Calculated properties

crystal; case; theory; remark; result
clean (101) facet of anatase-phase TiO₂; ordered monolayer of the alcohol C4H10O (R-OH → RO* + H*, R = butyl, H* on a surface anion), 2.58 molecules per nm², 1 per cell; rev-vdW-DF2; "this kind of calculation missed its lab check; such tilts were far too large; protons moved, so the layer isn't quite the equation's product"; tail-group tilt (from surface normal) 86 °
amorphous In-Ga-Zn oxide (In:Ga:Zn = 5:1:3); "Ga atom (bonded to 4 O; 2.79 Å from the defect) at an O vacancy (charge 0; the missing O was bonded to 2 In, 1 Ga and 1 Zn; nearest metals In at 1.6 Å, In at 2.0 Å, Zn at 2.5 Å, Ga at 2.8 Å and Zn at 3.6 Å)"; LAK on r²SCAN geometries; "such values missed their lab check; a learned potential made the glass"; ⁷¹Ga NMR quadrupolar coupling parameter C_Q 17.4 MHz
bare Ru(0001); band of the Ru-O stretch of O bonded to Mo and Ru (one mode per cell) at the reacting site after the step MoOCl4 → MoOCl3* + Cl*, 1.0 nm² cell; rev-vdW-DF2; "not checked against measurements; the product may have lower forms"; infrared intensity I⊥ (per cell, field perpendicular to the surface plane) 1.3 km/mol
hydrolytic cleavage of the molybdenum–oxygen bond of the MoO₃ model compound MoO₂(OH)-OMoO₂OH facilitated by aqueous NH₃; 3 further explicit waters, etchant at 1 mol/L, hydrolysis; LC-ωPBE-D3(BJ)/SMD//B3LYP-D4; "this method missed its lab check; the change with temperature is unreliable; the metal has fewer neighbors than in many solids, so may react far more easily than its film; the metal may hold too few waters; ωB97M-V's barriers on metals are below measured ones; forms with a further bridge, which can be much lower, were left out"; log₁₀(k_TST/s⁻¹) per bond (80 °C, [etchant] = 1 M) 7.5
wurtzite aluminium nitride; Mn-on-Al substitution (Mn(Al)), charge -1, 5 unpaired electrons; r2SCAN; -; "on-site force constant of Mn along the softest direction 12.6 eV/Å²; middle eigenvalue of the on-site force-constant matrix of Mn 13.2 eV/Å²; maximum principal value of the onsite force-constant tensor Φii of the manganese atom 13.2 eV/Å²"
amorphous InGaZnO₄ (a-InGaZnO₄); "Zn atom (bonded to 4 O; to 5 O without the defect; 2.85 Å from the defect) at interstitial H (charge -1; as a hydroxyl; nearest metals In at 2.4 Å, Zn at 2.5 Å, Ga at 2.6 Å, Zn at 2.9 Å and In at 3.0 Å)"; r2SCAN; "not checked against measurements; a learned potential made the glass; the structure isn't a minimum in HSE06; it may ionize in a larger cell; metals trap two of the electrons, and in HSE06 such forms are almost never as stable as charge +1; without the cell's charged background, about 0.2 eV higher per unit of positive charge; with the core hole its sign may differ"; "initial-state Zn 1s core-level shift (CLS) from the mean Zn binding energy in the defect-free film 0.06 eV; Zn 1s binding energy shift without final-state effects, relative to the same atom in the absence of the defect 0.37 eV"
sublimation Zn3(C6H12NO)3(Me)3(s) → Zn3(C6H12NO)3(Me)3(g) (C6H12NO has SMILES CC([O-])=NC(C)(C)C); molecular crystal, space group P-1, 2 formula units per primitive cell; rev-vdW-DF2; "this method missed its lab check on differences between like compounds; this functional's sublimation energies depend on the pseudopotentials"; "electronic energy change on sublimation (no vibrational terms) 155.9 kJ/mol; enthalpy of sublimation at 298 K, estimated as the static sublimation energy minus 2RT 150.9 kJ/mol; negative of the intermolecular lattice energy 167.1 kJ/mol; negative of the monomer deformation energy in the crystal (−E_def) -11.2 kJ/mol"
beta-trisilicon tetranitride; Hf-on-Si substitution (Hf(Si)), net spin 0 μB at charge 0 and 1 μB at charge -1; HISS; this method missed its lab check; "(-/0) charge transition level above the VBM 5.32 eV; (-/0) charge transition level below the CBM 1.30 eV"